Computed values

The etch step (*N)2(*NH)SiF + H2O(g) → (*N)(*NH)SiF(OH) + *NH (H2O breaking the Si-N back bond (to *N)) on β-Si₃N₄(0001) (F: 6.0 nm⁻², NH: 6.0 nm⁻²) (periodic slab with a lateral area of 1.50 nm²) was studied in HSE06-D3(BJ)//r2SCAN+rVV10 (remark: one edge is a state of the slab's back), where its computed gap of the thin slab with its surface states (before the step) equals 5.01 eV, its highest occupied level of the slab (before the step, relative to vacuum) equals -6.91 eV, its lowest unoccupied level of the slab (before the step, relative to vacuum) equals -1.90 eV and its computed gap of the thin slab with its surface states (with the products adsorbed) equals 5.02 eV.